Simulation summary

| compound | space group | case | theory | remark | result |
|---|---|---|---|---|---|
| adsorbed acacH on Ru(10-15) | - | Hacac: acetylacetone (enol) | r²SCAN+rVV10//rev-vdW-DF2 | the same calculation in rev-vdW-DF2 missed its lab check | adsorption energy (negative if bound) -2.87 eV; formation energy (against CH4(g), H2O(g) and H2(g)) 3.16 eV |
| gas-phase reaction e + WCl2Br3 → WClBr3 + Cl⁺ + 2e | - | - | r²SCAN-D4//ωB97X-D3(BJ) | not checked against measurements | thermochemical threshold energy at 0 K 15.86 eV |
| gas-phase reaction [Sr(OEt)2]2 → 2 Sr(OEt)2 | - | - | a collision-limit estimate on PBE0-D3(BJ) | not checked against measurements | log10 of an upper bound on the high-pressure rate constant in s⁻¹ (200 °C) -5.4; log10 of an upper bound on the high-pressure rate constant in s⁻¹ (300 °C) -0.9; log10 of an upper bound on the high-pressure rate constant in s⁻¹ (400 °C) 2.3 |
| gas-phase reaction AlH2(tBu) → AlH3 + Me2C=CH2 | - | - | transition-state theory on ωB97M(2)//PBE0-D3(BJ) | not checked against measurements | log10 of the high-pressure rate constant in s⁻¹ (200 °C) -1.4; log10 of the high-pressure rate constant in s⁻¹ (300 °C) 1.0; log10 of the high-pressure rate constant in s⁻¹ (400 °C) 2.8 |
| gaseous InCl2(Me-amd) | - | name: dichloro(N,N'-dimethylacetamidinato)indium | ωB97M-V//ωB97X-D3(BJ) | - | N 2p share of the orbital emptied by vertical ionization 86 %; H 1s share of the orbital emptied by vertical ionization 10 %; root-mean-square radius of the orbital emptied by vertical ionization 1.8 Å |
| full-Heusler LiIrGa2 | - | r2SCAN-optimized geometry | LAK + Boltzmann transport with a constant mean free path | not checked against measurements | transverse orbital magnetoresistance Δρ/ρ (averaged over three axes, with field times mean free path at 100 T nm) 0.36 %; transverse orbital magnetoresistance Δρ/ρ (averaged over three axes, with field times mean free path at 1000 T nm) 14 %; longitudinal orbital magnetoresistance Δρ/ρ (averaged over three axes, with field times mean free path at 100 T nm) 0.29 %; longitudinal orbital magnetoresistance Δρ/ρ (averaged over three axes, with field times mean free path at 1000 T nm) 11 % |
| Zr5CSb3 | P6_3/mcm, hexagonal | r2SCAN-optimized geometry | HSE06 | - | ballistic conductance per area (across the (0001) plane) 0.337 ×10¹⁵ S/m²; ballistic conductance per area (across the (10-10) plane) 0.225 ×10¹⁵ S/m²; ballistic conductance per area (across the (11-20) plane) 0.228 ×10¹⁵ S/m²; ballistic conductance per area (across the (10-11) plane) 0.306 ×10¹⁵ S/m² |
| dissociation of adsorbed NH into adsorbed H and N on NH-covered Mo(110) (precoverage 12.5 nm⁻²) | - | A = 1.12 nm² | harmonic transition-state theory on RPBE//rev-vdW-DF2 | - | log10 of the backward rate constant in s⁻¹ (300 °C, per site at unit coverages) 0.7 |